Simulation summary

1. monoclinic SbNO (space group Cc, No. 9), -0.5% biaxial strain in the (001) plane: DD-r2SCANH theoretical direct band gap 4.108 eV
2. cubic K2ZrRuO6 (space group Fm-3m, No. 225): TM (remark: doubtful: a missing or small moment may come from starting with too little spin, or none) formation enthalpy -2.01 eV atom⁻¹
3. tetragonal CuPtB2 (space group I-4m2, No. 119), at 4.5 GPa: HISS+SOC DOS within ~0.2 eV of EF 0.195 states/eV per atom, average electron speed at the Fermi level 9.648 10⁵ m/s
4. tetragonal NbSiAs (space group P4/nmm, No. 129): r2SCAN+rVV10 DOS within ~0.2 eV of EF 0.182 states/eV per atom
5. In2Al2NSb3 (space group P3m1): LDA DOS within ~0.2 eV of EF 0.155 states/eV per atom
6. monoclinic Hf2ZrMoSe8 (space group C2/m, No. 12): rVV10 (remark: not the ground state) formation enthalpy -1.01 eV atom⁻¹
7. Tl4Pt2S2TeSe (space group Cm): GGA-PBEsol DOS within ~0.2 eV of EF 0.132 states/eV per atom
8. beta-BeO, +2% uniaxial strain along [110]: HSE a-axis length 4.636 Å, c lattice constant 2.668 Å, volumetric mass density 2.898 g/cc, mean nearest-neighbor separation 1.616 Å, shortest Be nearest-neighbour distance 1.610 Å, maximum first-shell bond length around beryllium 1.675 Å [experiment: unstrained BeO (rutile, P42/mnm): density 2.69 g/cm³ (high-temperature form, above about 2050 C); unstrained BeO (β, P42/mnm): a = 4.75, c = 2.74 Å]
9. tetragonal ordered In0.5Al0.5P (space group P-4m2, No. 115), +3% biaxial strain in the (001) plane, other dimensions held: PET-OMat-S+D3(BJ) (machine-learned potential) total energy per atom referenced to zero strain 20.57 meV/atom, avg. in-plane stress (+ = tension) 4.540 GPa
10. Eu2O2Se (space group P-3m1): HSE net spin moment 2.40 Bohr magnetons per atom
11. Sr2Sc (space group I4/mmm): LDA (remark: doubtful: it includes the strain energy of another functional's geometry) formation enthalpy 0.29 eV atom⁻¹
12. monoclinic ordered Ge0.5Sn0.5S0.75Se0.25 (space group Cm, No. 8): GGA-PBEsol G_VRH 25.24 GPa, aggregate Young's modulus Y (VRH) 64.51 GPa, Poisson's ratio (Voigt–Reuss–Hill average) 0.278, isotropic aggregate VP 3.962 km/s, transverse acoustic velocity vT in polycrystalline form 2.197 km/s, Debye temperature (elastic) 259.5 K